DFT results

HfV₃Bi₂ in Cmcm, orthorhombic
functional: PBEsol+DMFT
maximum PM-phase persistent d-shell moment: 0.625 μ_B
largest equal-time local magnetic moment of any d shell: 2.063 μ_B
m*/m_band: 1.837

(100) Co₃Ni surface in I4/mmm, tetragonal, thickness t = 3.5 Å
functional: PBEsol+DMFT
maximum PM-phase persistent d-shell moment: 1.346 μ_B
largest equal-time local magnetic moment of any d shell: 1.776 μ_B
m*/m_band: 4.128

MoFeCo₃ in P1, triclinic
functional: PBEsol+DMFT
maximum PM-phase persistent d-shell moment: 1.761 μ_B
largest equal-time local magnetic moment of any d shell: 2.369 μ_B

Ta2VO6 in P42/mnm
functional: PBEsol+DMFT
remark: not the ground state
maximum PM-phase persistent d-shell moment: 2.895 μ_B
largest equal-time local magnetic moment of any d shell: 2.995 μ_B

HfPtNi₄ in F-43m, cubic, Au_Pt center, sublattice concentration 1/4
functional: PBEsol+DMFT
maximum PM-phase persistent d-shell moment: 0.143 μ_B
largest equal-time local magnetic moment of any d shell: 1.024 μ_B

MgYLuNi₉ in R3m, rhombohedral
functional: PBEsol+DMFT
maximum PM-phase persistent d-shell moment: 0.162 μ_B
largest equal-time local magnetic moment of any d shell: 1.014 μ_B
m*/m_band: 1.672

chalcopyrite zinc silicon diphosphide in I-42d, tetragonal, Ru_Zn center, x_Ru = 25%
functional: PBEsol+DMFT
maximum PM-phase persistent d-shell moment: 0.264 μ_B
largest equal-time local magnetic moment of any d shell: 1.402 μ_B

La₄MoSeS₂Te₈ in Cm, monoclinic
functional: PBEsol+DMFT
maximum PM-phase persistent d-shell moment: 1.128 μ_B
largest equal-time local magnetic moment of any d shell: 2.084 μ_B

Ni₂GaP, thin (010)-oriented layer, around 8 Å in thickness, indices relative to the ordered structure's axes, outermost P exchanged for As
functional: PBEsol+DMFT
maximum PM-phase persistent d-shell moment: 0.051 μ_B
largest equal-time local magnetic moment of any d shell: 1.004 μ_B
m*/m_band: 1.175

Cs2NaTiF6 in Fm-3m, neutral Ti interstitial, 30-atom cell
functional: PBEsol+DMFT
maximum PM-phase persistent d-shell moment: 0.977 μ_B
largest equal-time local magnetic moment of any d shell: 1.542 μ_B

Ca2Rh2Zn in C2/c
functional: PBEsol+DMFT
maximum PM-phase persistent d-shell moment: 0.080 μ_B
largest equal-time local magnetic moment of any d shell: 0.978 μ_B
m*/m_band: 1.108

hexagonal MnCoGe
functional: PBEsol+DMFT
maximum PM-phase persistent d-shell moment: 3.143 μ_B
largest equal-time local magnetic moment of any d shell: 3.383 μ_B

Pd₉Ni₂Te in P4/mmm, tetragonal
functional: PBEsol+DMFT
maximum PM-phase persistent d-shell moment: 0.787 μ_B
largest equal-time local magnetic moment of any d shell: 1.046 μ_B

(11-20) NaCrSe₂ surface in R3m, rhombohedral, thickness t = 3.7 Å
functional: PBEsol+DMFT
maximum PM-phase persistent d-shell moment: 3.156 μ_B
largest equal-time local magnetic moment of any d shell: 3.418 μ_B

tetragonal silicon(IV) sulfide, Cu_Si center, sublattice concentration 1/8
functional: PBEsol+DMFT
maximum PM-phase persistent d-shell moment: 0.019 μ_B
largest equal-time local magnetic moment of any d shell: 0.385 μ_B

TaVGe in Pnma, orthorhombic
functional: PBEsol+DMFT
maximum PM-phase persistent d-shell moment: 0.095 μ_B
largest equal-time local magnetic moment of any d shell: 1.807 μ_B
m*/m_band: 1.137